Ru [#194], As_Ru at the (0001) I1 stacking fault by RPBE on r2SCAN geometries (remark: not checked against measurements; the reference site may not be converged) → ΔE_seg (site adjacent to the fault plane, nearest position, negative = segregation favored) -0.354 eV
the gas-phase reaction [La(iPr)3]2 → 2 La(iPr)3 by ωB97M(2)//PBE0-D3(BJ) (remark: not checked against measurements) → heat of dissociation at 298 K 170.6 kJ mol⁻¹
F-terminated amorphous SiO2 (4.1 F nm⁻²), reaction Mo(CO)6 → Mo(CO)5* + CO, lateral cell area: 1.45 nm² by r2SCAN+rVV10 (remark: this method missed its lab check on barriers; one patch of a glass that a learned potential made; the saddle may be that of another motion; the slab has a lower form) → activation barrier from the adsorbed state 1.61 eV, TS energy relative to separated reactants 0.95 eV
initially bare Ge(100), with buckled dimers (p(2×2)), after adsorbing 3.1 N per nm², reaction 1/2 N2(g) → N(surface), 1.28 nm² cell by r2SCAN+rVV10 (remark: this method missed its lab check on metals; a rebuilt layer, which a real surface needn't reach) → coverage-averaged reaction energy, 0 → this coverage 0.11 eV, mean differential reaction energy over the coverage step from 1.6 per nm² to this coverage 0.02 eV